Calculated properties

crystal; space group; system; theory; remark; result
titanium silicide TiSi; Pnma; point defect Al_Ti; DFT (r2SCAN); not checked against measurements; defect formation energy of dissolved Al, chemical potentials fixed by bulk Al and bulk Ti 2.91 eV
intermetallic Ni₂Al₃; P3̄m1; point defect Si_Al, most stable of the symmetry-inequivalent sites, chemical-potential limits from the pure elements or the onset of spontaneous vacancies, other compounds neglected; optB86b-vdW on r2SCAN geometries; not checked against measurements; "solution energy of Si under Ni-rich conditions, relative to bulk Si -0.91 eV; solution energy of Si under Al-rich conditions, relative to bulk Si 0.11 eV"
intermetallic Mo₃Al; Pm3̄n; point defect Heᵢ, preferred site, He(g) reference state; PBEsol on rescaled r2SCAN geometries; not checked against measurements; "E_sol (no ZPE) 4.84 eV; ΔE_sol (with r2SCAN ZPE correction) 4.93 eV"
NbN; P-6m2; interstitial Pt; optB86b-vdW on r2SCAN geometries; "not checked against measurements; it pushes an atom of N off its site"; E_sol(Pt) vs. bulk Pt 11.23 eV
Mo3Si; Pm-3n; Ti on Mo's site, rich limits set by the pure elements or spontaneous vacancies, ignoring other compounds; RPBE on r2SCAN geometries; not checked against measurements; "solution energy of Ti under Mo-rich conditions, relative to bulk Ti -0.81 eV; solution energy of Ti under Si-rich conditions, relative to bulk Ti -1.22 eV"
an extra Sn atom in hydrogenated amorphous silicon carbonitride (SiCN:H) with 21% H; -; charge +2, Fermi level at mid-gap, mean over cells' lowest sites; PBEsol on r2SCAN geometries; "not checked against measurements; the glass is a bond-switching model; the guest binds to a flaw of the glass in some cells; the glass settled further in some cells"; "incorporation energy with respect to bulk Sn 1.81 eV; E_sol vs. isolated Sn atom -1.76 eV"
amorphous phase of TiSi₂O₆; -; one NO molecule, energetically preferred site in one glass model, centered 2.79 Å from the nearest atom of the unperturbed network, closest approach N–Ti at 2.64 Å; r2SCAN on r2SCAN+rVV10 geometries; "not checked against measurements; a learned potential made the glass; the search can miss sites where the gas takes an electron or reacts"; ΔE_sol (free gas → dissolved state, negative if exothermic) -0.23 eV
Rh interstitial in a-MgAl₂O₄; -; +2 charge state, Fermi level at the middle of the gap, averaged over supercells using the most stable site in each; DD-PBE0 on r2SCAN geometries; "not checked against measurements; a learned potential made the glass"; E_sol vs. isolated Rh atom -1.93 eV
single Rh interstitial in low-density amorphous SiO₂; -; +2 charge state, Fermi level at the middle of the gap, averaged over supercells using the most stable site in each; HSE06 on r2SCAN geometries; "not checked against measurements; the glass is a bond-switching model"; E_sol vs. isolated Rh atom 0.96 eV
Y interstitial in a-TiO₂; -; +3 charge state, Fermi level at the middle of the gap, averaged over supercells using the most stable site in each; PBEsol on r2SCAN geometries; "not checked against measurements; a learned potential made the glass; the glass settled further in some cells"; "incorporation energy with respect to bulk Y -8.88 eV; E_sol vs. isolated Y atom -13.49 eV"
extra iridium atom in phosphosilicate glass with a 1:8 P-to-Si ratio; -; +3 charge state, Fermi level at the middle of the gap, averaged over supercells using the most stable site in each; HSE06 on r2SCAN geometries; "not checked against measurements; the glass is a bond-switching model"; E_sol vs. isolated Ir atom 3.00 eV
tantalum silicide TaSi₂; P6₂22; point defect Re_Si; DFT (r2SCAN); not checked against measurements; defect formation energy of dissolved Re, chemical potentials fixed by bulk Re and bulk Si 2.35 eV
MoP; P-6m2; C trapped at a vacancy of Mo, C next to 3 P and 1 Mo, including the vacancy's formation, C taken from diamond, removed Mo referred to the pure element; PBEsol on rescaled r2SCAN geometries; not checked against measurements; E_sol (no ZPE) 4.53 eV
molybdenum silicide MoSi₂; I4/mmm; point defect Be_Si; PBEsol on r2SCAN geometries; "not checked against measurements; may not be converged with the cell's size"; defect formation energy of dissolved Be, chemical potentials fixed by bulk Be and bulk Si 0.66 eV
Os; P6₃/mmc; point defect Pt_Os; RPBE on r2SCAN geometries; not checked against measurements; E_sol(Pt) vs. bulk Pt 0.49 eV
hafnium boride HfB₂; P6/mmm; point defect Mn_Hf; RPBE on r2SCAN geometries; "not checked against measurements; may not be converged with the cell's size"; defect formation energy of dissolved Mn, chemical potentials fixed by bulk Mn and bulk Hf 2.97 eV